{"compound": "intermetallic Sc2IrAg", "space_group": "#123", "method": "MACE-MPA-0 (machine-learned potential)", "E_f [eV atom⁻¹]": -0.68}
{"compound": "ordered AlAs0.5Sb0.5", "space_group": "#122", "method": "MACE-MPA-0 (machine-learned potential)", "E_f [eV atom⁻¹]": -0.30}
{"compound": "strontium lead oxide Sr3PbO4", "space_group": "#38", "method": "RPA@r2SCAN", "E_f [eV atom⁻¹]": -2.57}
{"compound": "magnesium aluminum boride MgAl2B6", "space_group": "#191", "method": "rSCAN", "E_f [eV atom⁻¹]": -0.16}